Simulation summary

Q: What does HSE06 give for an O vacancy with added N near the interface of amorphous HfO2 on amorphous In3GaZn2O8 (0.0 Å into the amorphous HfO2 from interface 2) (remark: one site in one model; a metastable level; the glass itself may hold the carrier; this method missed its lab check)?
A: The (0/-1) charge transition level above the VBM of amorphous In$_{3}$GaZn$_{2}$O$_{8}$ is 1.70 eV.

Q: What does RPBE//r²SCAN+rVV10 give for the etch step *Ga + *OH + HCl(g) → *Ga-Cl + H2O(g) (HCl turning OH into H2O, with its Cl going to Ga) on a-InGaZnO$_{4}$, surface OH number density = 6.9 per nm² (surface area of 1.16 nm² per cell) (remark: not checked against measurements; one patch of a glass that a learned potential made; the surface is metastable, as it has a lower form)?
A: The ΔE$_{ads}$ before reaction (negative if bound) is -0.04 eV, the ΔE (separated reactants → separated products) is -0.83 eV, the ΔE$_{rxn}$ (separated reactants → adsorbed products, before desorption) is -0.84 eV and the E$_{des}$(product) is 0.01 eV.

Q: What does PBEsol on r²SCAN geometries give for ruthenium diffusing by the vacancy mechanism in C2 Si1 Ti3 (P6$_{3}$/mmc, no. 194) (occupying the Si lattice site, associated with a missing Si atom) (remark: not checked against measurements; a lower path may be missing; activation energies built on it missed their lab check)?
A: The migration barrier within the (001) plane is 0.76 eV and the highest transition-state energy among the impurity hops, referenced to the ground-state impurity–vacancy complex is 0.40 eV.

Task: estimate the r2SCAN result for an H atom (neighbours Ga at 1.56 Å (which has 4 O); nearest O at 2.43 and 2.60 Å) at interstitial H (charge -1; as H on metal; nearest metals Ga at 1.6 Å, In at 2.5 Å, In at 2.7 Å, Ga at 3.2 Å and Ga at 3.3 Å) in amorphous In-Ga-Zn oxide (In:Ga:Zn = 3:2:1) (remark: such values missed their lab check, which had only other elements; a learned potential made the glass; usually not the lowest form at this charge; includes a lasting rearrangement of the glass).
Answer: quadrupolar coupling C_Q(²H) 0.081 MHz and quadrupolar asymmetry parameter η$_{Q}$ 0.10

Task: estimate the a collision-limit estimate on PBE0-D3(BJ) with Lindemann falloff result for the gas-phase reaction BH2N(CH3)2 → BH2NCH3 + CH3 (remark: not checked against measurements).
Answer: log₁₀ k$_{ub}$ (s⁻¹), upper bound at T = 300 °C and p(N$_{2}$) = 100 Pa -12.5

Task: estimate the B2GP-PLYP-D3(BJ)//ωB97X-D3(BJ) result for the reaction SiF(NH$_{2}$)$_{3}$(g) + e⁻ → Si(NH$_{2}$)$_{3}$(g) + F⁻(g) (remark: not checked against measurements).
Answer: 0 K thermochemical limit for the reaction 3.64 eV

Task: estimate the CCSD(T)//ωB97X-D3(BJ) result for the gas-phase dissociative electron attachment e⁻ + AlH(nPr) → Al(nPr) + H⁻ (remark: not checked against measurements).
Answer: 0 K thermochemical limit for the reaction 1.26 eV

Task: estimate the LAK + Boltzmann transport with a constant mean free path result for Heusler CuAuZn$_{2}$ (after r2SCAN structural relaxation) (remark: not checked against measurements; the lattice has imaginary phonons at 295 K in one or more functionals).
Answer: transverse ordinary magnetoresistance Δρ/ρ$_{0}$ (three-axis mean, B × mean free path = 100 T·nm) 0.47 %, transverse ordinary magnetoresistance Δρ/ρ$_{0}$ (three-axis mean, B × mean free path = 1000 T·nm) 17 %, orbital contribution to the longitudinal magnetoresistance at Bλ = 100 T nm, averaged over x, y and z 0.20 % and orbital contribution to the longitudinal magnetoresistance at Bλ = 1000 T nm, averaged over x, y and z 8.3 %

Q: What does HSE06 on r²SCAN geometries give for a Zn atom (bonded to 4 O; 3.94 Å from the defect) at an O vacancy (charge 0; the missing O was bonded to 2 Ga and 2 Zn; nearest metals Ga at 1.4 Å, Ga at 1.6 Å, Zn at 2.1 Å, Zn at 2.6 Å and Ga at 3.4 Å) in amorphous Ga-Zn oxide (Ga:Zn = 2:1) (remark: such values missed their lab check; a learned potential made the glass)?
A: The ⁶⁷Zn quadrupole coupling constant (C_Q) is 9.1 MHz.

Q: What does transition-state theory on r²SCAN+rVV10 give for the reaction O-H* + Ru(tmm)(CO)3 → O-Ru(CO)3(tmm·H)* (Ru(tmm)(CO)3 = tricarbonyl(trimethylenemethane)ruthenium) on Co native oxide surface model: wurtzite CoO(0001), 5.7 OH/nm², all bridging (10 Pa gas pressure, 1.40 nm² cell) (remark: this method missed its lab check on sticking probabilities; the saddle may be that of another motion; with estimated vibrations)?
A: The Arrhenius parameter E$_{a}$ for the rate constant from the adsorbed state at 250 °C is 0.85 eV, the log10 of the pre-exponential factor for the reaction from the adsorbed state in s⁻¹ at 250 °C is 12.5, the log10 of the rate constant from the adsorbed state in s⁻¹ at 250 °C is 4.3, the log10 of the back-reaction rate constant in s⁻¹ at 250 °C is 5.4 and the log10 of the gross forward rate per site in s⁻¹ at 250 °C, not corrected for the reverse reaction is -3.1.

Q: What does HSE06 give for an O atom (bonded to 1 Al at 1.78 Å, 1 Ga at 1.84 Å and 1 Zn at 2.03 Å; 3.4 Å from the defect's centre; 1.2 Å into the amorphous InGaZn4O7 from the interface) at an O vacancy with added NH (charge 0; at the interface) in a stack of amorphous InGaZn$_{4}$O$_{7}$ with an amorphous Al$_{2}$O$_{3}$ overlayer (remark: one small model of the interface; includes a wider rearrangement of the stack; atoms move off their sites)?
A: The IAO-derived net atomic charge q(O) in the ground state is -0.96 e.

Q: What does scalar-relativistic LDA give for an isolated pair of neutral Ga and Tc atoms (lowest electronic state found, classical scattering by the repulsive part of the potential, by centre-of-mass energy) (remark: not checked against measurements)?
A: The transport cross-section σ$_{tr}$ at E = 100 eV is 4.17 Å², the transport cross-section σ$_{tr}$ at E = 300 eV is 2.62 Å², the transport cross-section σ$_{tr}$ at E = 1000 eV is 1.43 Å² and the transport cross-section σ$_{tr}$ at E = 3000 eV is 0.782 Å².

Q: What does ωB97M-V//ωB97X-D3(BJ) give for gaseous LaCl2⁻ (singlet, anion of: lanthanum dichloride)?
A: The singlet–triplet electronic energy gap (E$_{T}$ − E$_{S}$) is 0.40 eV.

Task: estimate the transition-state theory on PBE0-D3(BJ) result for the gas-phase reaction La(vinyl)3 → LaH(vinyl)2 + C2H2 (remark: not checked against measurements; the saddle lies below the separated products).
Answer: log10 k$_{uni}$ (s⁻¹) in the high-pressure limit at 200 °C -6.1, log10 k$_{uni}$ (s⁻¹) in the high-pressure limit at 300 °C -2.1 and log10 k$_{uni}$ (s⁻¹) in the high-pressure limit at 400 °C 0.5

Task: estimate the optB86b-vdW result for bilayer MoS$_{2}$ (0° twist, sliding from AbA BcB to AbA CaC) (P$_{⊥}$ = 2 GPa, sites bottom → top, anions uppercase) (remark: not checked against measurements; sensitive to the choice of valence shells).
Answer: barrier to relative in-plane translation of the layers 27.33 meV per unit cell, barrier height per unit area along the sliding path 3.158 meV/Å^2 and critical shear stress for interlayer sliding 872 MPa

Task: estimate the r2SCAN result for C on O's site next to F on O's site in bixbyite In2O3 (Ia-3) (in its lowest form at each charge) (remark: not checked against measurements).
Answer: lowest principal value of the force dipole tensor at defect charge q = -1, Fermi level at the top of the valence band (positive when it dilates the crystal) 9.6 eV, intermediate principal value of the elastic dipole tensor (positive = expansive) for charge state -1, Fermi level at the VBM 10.8 eV and maximum eigenvalue of the elastic dipole tensor P$_{ij}$ for q = -1 and E$_{F}$ = E$_{VBM}$ (positive = expansive) 12.7 eV

Task: estimate the r²SCAN+rVV10 result for one Ne atom in hydrogenated amorphous carbon (a-C:H) with 36% H (modelled as C96H54) (at one cell's bottleneck, in a ring of 27 C atoms, centred 1.46 Å from the nearest atom of the undisturbed glass, closest contact Ne to H 1.97 Å, at the transition state) (remark: the glass is a bond-switching model).
Answer: harmonic wavenumber ν̃ of the highest-frequency guest mode in a rigid glass matrix 300 cm^-1 and harmonic vibrational frequency of the guest's 2nd highest mode with the glass atoms frozen 190 cm^-1

Task: estimate the r2SCAN result for an H atom (neighbours Ga at 1.56 Å (which has 3 O), Zn at 2.20 Å (4 O); nearest O at 2.50 and 2.63 Å) at an O vacancy holding one H (charge -1; as H on metal; the missing O was bonded to 2 Ga and 2 Zn; nearest metals Ga at 1.8 Å, Ga at 2.2 Å, Zn at 2.4 Å, Zn at 2.6 Å and Zn at 2.9 Å) in amorphous In-Ga-Zn-O (In:Ga:Zn = 1:3:6) (remark: such values missed their lab check, which had only other elements; a learned potential made the glass; metals trap two of the electrons, and in HSE06 such forms are almost never as stable as charge +1).
Answer: quadrupolar coupling C_Q(²H) 0.075 MHz and quadrupolar asymmetry parameter η$_{Q}$ 0.14

Task: estimate the CCSD(T)//ωB97X-D3(BJ) result for the gas-phase dissociative ionization e⁻ + Ga(OMe)3 → Ga(OMe)2 + OCH3⁺ (rearranged) + 2 e⁻ (remark: not checked against measurements).
Answer: 0 K thermochemical limit for the reaction 11.03 eV

Task: estimate the rev-vdW-DF2 result for an ordered monolayer of the amine C4H11N (R-NH2 → RNH2*, R = butyl) on pristine (0001) facet of Ru (5.29 × 10¹⁴ molecules/cm², 1 per cell) (remark: not checked against measurements).
Answer: ΔE$_{rxn}$ per molecule (vs uncoated surface + gas, negative if favourable) -1.28 eV, area-normalised energy of reaction between the uncoated substrate and the vapour (negative when exothermic) -6.8 eV/nm² and WF of the uncoated surface 5.33 eV

Q: What does ωB97M-V/SMD//B3LYP-D4 with no outer waters give for [Ni(C$_{3}$H$_{5}$NO$_{2}$S)(H$_{2}$O)$_{3}$] in water (octahedral, triplet, ligand bound by 1 amine N, 1 carboxyl O and 1 thiol S; ligand, in any protonation state: L-cysteinate)?
A: The E$_{HOMO}$ is -7.719 eV, the LUMO energy (may be a diffuse state) is 0.611 eV, the implicit solvation energy is -193.8 kJ/mol and the electric dipole moment (μ) is 16.55 D.

Task: estimate the scalar-relativistic r²SCAN result for an isolated system of two neutral arsenic atoms (different orbitals for different spins, lowest state found).
Answer: number of unpaired electrons (n$_{α}$ − n$_{β}$) at r = 2 Å 0.00

Q: What does HSE06 on r²SCAN geometries give for a Zn atom (bonded to 5 O; 3.58 Å from the defect) at an O vacancy holding one H (charge +1; as H on metal; the missing O was bonded to 4 Zn; nearest metals Zn at 1.8 Å, Zn at 1.8 Å, Zn at 2.4 Å, Zn at 2.9 Å and Zn at 3.1 Å) in amorphous InZnO_x (In/Zn = 1/5) (remark: such values missed their lab check; a learned potential made the glass)?
A: The ⁶⁷Zn quadrupole coupling constant (C_Q) is 19.7 MHz.

Q: What does LAK on r²SCAN geometries give for an O atom (bonded to 2 In and 1 Ga; 2.85 Å from the defect) at interstitial H (charge +1; as a hydroxyl; nearest metals Zn at 2.2 Å, Ga at 2.5 Å, Ga at 2.8 Å, Zn at 2.8 Å and In at 3.0 Å) in amorphous In-Ga-Zn-O (In:Ga:Zn = 3:1:2) (remark: such values missed their lab check; a learned potential made the glass)?
A: The C_Q(¹⁷O) is 4.00 MHz.

Q: What does RPBE//r²SCAN+rVV10 give for the reaction O-H* + TiCl4 → O-TiCl3* + HCl (first ligand exchange) on amorphous Ta2O5 with 4.7 OH per nm² (1.27 nm² cell) (remark: r2SCAN+rVV10 missed its lab check on barriers; a lower path may exist; one patch of a glass that a learned potential made)?
A: The energy barrier measured from the adsorbed state is 0.25 eV, the E$_{TS}$ − E(separated reactants) is 0.36 eV, the reverse activation energy from the adsorbed products is 0.60 eV and the energetic span of the reaction path, desorption included (largest rise from any state to a later one) is 0.36 eV.

Q: What does LC-ωPBE-D3(BJ)/SMD//B3LYP-D4 give for Si-Si bond hydrolysis (Si cluster model: SiH$_{2}$(SiH$_{3}$)-SiH$_{3}$, assisting ion: F⁻, solvent: water) (reactants plus 3 explicit H2O, etchant conc. 1 M, direct non-adduct route) (remark: this method missed its lab check; rough, as its top isn't a saddle)?
A: The activation free energy at 25 °C (largest rise from the reactants or any earlier minimum) is 127.6 kJ/mol and the log10 k (Eyring, per bond, k in s⁻¹, 25 °C, 1 M etchant) is -9.6.

Task: estimate the harmonic transition-state theory on rev-vdW-DF2 result for Ti(NH)F* + H* → Ti(NH)* + HF* on TiN(100) (N/Ti termination) (remark: this method missed its lab check on barriers; freeing the products takes more than this barrier; a reactant or product has no intact minimum).
Answer: log10 of the forward rate constant in s⁻¹ at 200 °C, per site at unit coverages -11.3, log10 of the forward rate constant in s⁻¹ at 300 °C, per site at unit coverages -7.0 and log10 of the forward rate constant in s⁻¹ at 400 °C, per site at unit coverages -3.9

Q: What does HSE06-D3(BJ)//r²SCAN+rVV10 give for the reaction Y* + 3 F* + 2 Hacac(g) → Y vacancy + YF(acac)2(g) + 2 HF(g) at a top Y atom (originally bonded to 3 O and 3 F) on F-terminated bixbyite Y$_{2}$O$_{3}$(111) (3.1 F nm⁻²) (surface area of 1.94 nm² per cell) (remark: r2SCAN+rVV10 missed its lab check on which materials etch)?
A: The total reaction energy per atom removed is 7.28 eV.

Task: estimate the r²SCAN+rVV10 result for one CH4 molecule in a-SiCN:H (39 at.% H, Si$_{36}$N$_{22}$C$_{28}$H$_{54}$) (remark: not checked against measurements; the glass is a bond-switching model; in some cells one of the path's saddles is unconfirmed, so the barrier may be too low).
Answer: overall permeation barrier along the optimal minimum-energy path (MEP) through the glass, referenced to the isolated gas species (5-cell median) 0.69 eV, ZPVE-corrected permeation energy barrier (top of the easiest percolation path through the glass, free gas taken as zero, median over 5 cells) 0.81 eV, median E$_{a}$ for diffusion (highest transition state on the easiest route through the glass vs. the most stable site, n = 5 cells) 0.89 eV and diffusion barrier height ΔE‡ + ΔZPE (highest point of the easiest path through the glass minus the lowest site, median of 5 cells) 0.96 eV

Task: estimate the ωB97M(2)//PBE0-D3(BJ) result for the gas-phase reaction MoHCl3 → MoCl2 + HCl (remark: not checked against measurements).
Answer: ΔH_298K for the reaction 194.7 kJ/mol

Task: estimate the HSE06 result for a missing oxygen atom near the interface of o-Hf$_{0.5}$Zr$_{0.5}$O$_{2}$(100) on a-SiO$_{2}$ (d = 5.7 Å from interface 1 into a-SiO$_{2}$, local coordination 2 × Si) (remark: one site in one model; includes a wider rearrangement of the stack; not converged with the cell's size; this method missed its lab check).
Answer: effective electron correlation energy, U_eff, of the defect in charge state +1 -0.38 eV

Q: What does PBEsol on r²SCAN+rVV10 geometries give for perovskite (SrTiO$_{3}$)_8 containing 4 substitutional Ba at Sr positions (one quasi-random cell, (001) film clamped to the lattice of SrMoO3, space group Cc, pseudocubic axes a ≤ b) (remark: not checked against measurements; for one orientation of the dopants)?
A: The average BEC of Ti along a is 6.55 e, the average Born dynamical charge of Ti along b is 6.55 e, the average Born effective charge of Ti along the c axis is 6.91 e, the average BEC of O along a is -3.08 e, the average Born dynamical charge of O along b is -3.08 e and the average Born effective charge of O along the c axis is -3.19 e.